With PBE, we obtain for dolomite C2CaMgO6 (R-3, no. 148) (at 9 gigapascals) a calculated E_g (direct) of 5.584 eV.